Calculated properties

Q: What does SevenNet-l3i5 (machine-learned potential) give for WMgSr₂O₆ [I4/m] (+1% axial strain in the [001] direction)?
A: The volume is 13.0 Å^3/atom.

Q: What does PBEsol give for BiCl3 [Pm-3m] (-2% biaxial strain in the (001) plane) (remark: doubtful; without LO-TO splitting)?
A: The ω_max(Γ) is 151 cm^-1.

Q: What does RPBE give for ScBiAl2O6 [R3] (+1.6% uniaxial strain along [1-100])?
A: The me* is 0.65 m_e.

Q: What does r2SCAN give for Sr2ScMnO5F [Pmmm] (on the lattice of Sr2GaMnO5F)?
A: The calculated band gap is 0.00 eV.

Q: What does PBEsol give for Al₈As₇Sb [Pm] (biaxial ε∥ = +1%, (001) plane) (remark: without LO-TO splitting)?
A: The ω_max(Γ) is 364 cm^-1.

Q: What does PBEsol give for corundum-type Rh₂O₃ (biaxial ε∥ = +1%, (101̄0) plane)?
A: The me* is 2.67 m_e.

Q: What does LDA give for MoWP₂Br₂ [P6̄m2]?
A: The N(E) within ~0.2 eV of EF is 0.960 states/eV per atom.

Q: What does PBEsol give for Fe₂LaBaO₆ [Fm3̄m]?
A: The a is 7.698 angstrom, the crystallographic density Dx is 7.045 g/cc, the mean NN distance is 2.084 angstrom, the shortest La–neighbor distance in the first coordination shell is 2.722 angstrom and the longest La bond length in the first coordination shell is 2.722 angstrom.

Q: What does LDA+SOC give for Cu₂La [P6/mmm] (external pressure of 6 GPa)?
A: The N(E) within ~0.2 eV of EF is 0.605 states/eV per atom and the average Fermi velocity is 5.271 10⁵ m/s.

Q: What does optB88-vdW give for rock salt NaF [Fm3̄m]?
A: The calculated minimum vertical band gap is 6.360 eV.
Measurements on it find a band gap of 11.5 eV.

Task: estimate the GW (G0W0 from LDA) result for antifluorite Rb₂S [Fm3̄m] (biaxial ε∥ = -1%, (001) plane).
Answer: calculated band gap 3.54 eV

Q: What does HSEsol give for Al₄TeSe₂S [P3m1] (lattice parameters set to Ga₄TeSe₂S values)?
A: The calculated band gap is 1.50 eV.

Task: estimate the Stillinger-Weber (force field) result for a freestanding sheet of Mo₃S₄Se₂ (isotropic in-plane strain of +1%).
Answer: wavenumber of the lowest-lying optical phonon at the Brillouin zone centre (negative if imaginary) 107.9 cm^-1

Task: estimate the r2SCAN result for VZrN₂ [P4/mmm] (remark: doubtful).
Answer: volume 10.9 Å^3/atom

Task: estimate the PBEsol result for WO2 [Cmc21] (on the lattice of HfO2).
Answer: calculated band gap 0.00 eV

Task: estimate the PBE result for MnK₂S₂ [Ibam] (lattice parameters set to Rb₂MnS₂ values).
Answer: magnetic moment 1.00 μB per atom

Q: What does PBE give for PbTi2SnO6 [P4/mmm] (at 3 GPa)?
A: The a is 3.936 angstrom, the length of lattice vector c is 7.871 angstrom, the crystallographic density Dx is 7.049 g/cc, the mean NN distance is 2.127 angstrom, the shortest Sn–neighbor distance in the first coordination shell is 2.769 angstrom and the longest Sn bond length in the first coordination shell is 2.783 angstrom.

Task: estimate the PBEsol result for ZnGeN₂ [Ima2] (remark: doubtful).
Answer: N(E) within ~0.2 eV of EF 0.034 states/eV per atom

Q: What does PET-MAD-S 1.6 (machine-learned potential) give for Mo2Zr2C3N [R-3m]?
A: The formation energy per atom is -0.56 eV atom⁻¹.

Task: estimate the r²SCAN+rVV10 result for AlGa₃P₃As [Cm] (+3% axial strain in the [010] direction).
Answer: directional harmonic mean hole mass ⟨1/mh*⟩⁻¹ 0.222 m_e

Q: What does MS2 give for Na₄SbNbAs₄ [I222] (remark: doubtful: it includes the strain energy of another functional's geometry)?
A: The formation energy per atom is -0.33 eV atom⁻¹.

Q: What does GFN1-xTB (tight binding) give for wurtzite AlAs [P6₃mc] (lattice parameters set to GaAs values)?
A: The shear modulus (VRH average) is 25.51 GPa, the E_VRH is 60.83 GPa, the c11 is 69.56 GPa, the c12 is 18.12 GPa, the c13 is 8.81 GPa and the c33 is 86.38 GPa.
Experimentally, unstrained AlAs (F-43m) has a shear modulus of 44 GPa and a Young's modulus of 116 GPa.

Q: What does PBE give for ZrHf₂Si₂N₅ [I4/mmm]?
A: The volume is 11.0 Å^3/atom.

Q: What does GFN1-xTB (tight binding) give for Si₅GeN₈ [Pm] (+1.5% axial strain along [100] at fixed cross-section)?
A: The calculated minimum vertical band gap is 5.024 eV.

Task: estimate the LDA result for Mo3C2Si [P63/mmc].
Answer: N(E) within ~0.4 eV of EF 0.659 states/eV per atom

Task: estimate the LDA result for Mn₂Hf [P6₃/mmc] (biaxial ε∥ = -2%, (112̄0) plane).
Answer: N(E) within ~0.4 eV of EF 1.277 states/eV per atom, energy difference ΔE with respect to the unstrained lattice 8.331 meV per atom and average in-plane stress (tensile positive) -5.096 GPa

Task: estimate the rVV10 result for WZrSe2Te2 [P3m1].
Answer: volume 26.2 Å^3/atom

Task: estimate the HSE06 result for stannite-type SnCdCu₂Se₄.
Answer: calculated band gap 0.61 eV
When SnCdCu2Se4 (I-42m) is measured, the band gap is 0.94 eV (stannite, direct).

Q: What does PET-OMAD-S (machine-learned potential) give for TaNbN2 [P-6m2] (+2% uniaxial strain along [0001])?
A: The energy difference ΔE with respect to the unstrained lattice is 8.430 meV per atom and the stress along the uniaxial loading direction (positive for tension) is 12.49 GPa.

Task: estimate the r2SCAN result for MoSi7C8 [R3m] (+0.5% uniaxial strain along [0001]).
Answer: N(E) within ~0.4 eV of EF 0.115 states/eV per atom, energy difference ΔE with respect to the unstrained lattice 0.441 meV per atom and stress along the uniaxial loading direction (positive for tension) 2.656 GPa

Task: estimate the AM05 result for Zn₆MnV [P4/mmm] (biaxial ε∥ = -0.8%, (001) plane) (remark: doubtful).
Answer: magnetic moment 0.20 μB per atom

Q: What does HSE06@PBE give for cubic perovskite AlLaO₃ (-3% axial strain along [001] at fixed cross-section)?
A: The calculated band gap is 4.92 eV.
In the lab, unstrained AlLaO3 (amorphous) shows a band gap of 5.6 eV.